Calculated properties

Formula & Space group & System & Method & Result \\
\hline
Sn4Li9 & P63/mmc, hexagonal & +0.8% equibiaxial strain in (0001) & PBE+D3 & electronic DOS in a window of about ±0.4 eV centered on the Fermi energy 0.237 states/eV per atom \\
Co2Fe & R3m, rhombohedral & -1.5% equibiaxial strain in (10-10) & vdW-DF2 & electronic DOS in a window of about ±0.2 eV centered on the Fermi energy 0.948 states/eV per atom; spin polarization ratio near the Fermi energy -37.05 %; max. atomic spin moment ms 2.657 μ_B \\
low kalsilite (AlKSiO4) & - & - & HSE06@PBE & calculated smallest direct gap 6.410 eV \\
rock-salt titanium mononitride & - & +0.75% strain applied along the [110] axis & DFT (LDA) & wavenumber of the lowest-lying optical phonon at the Brillouin zone centre (negative if imaginary) 544.4 cm-1 \\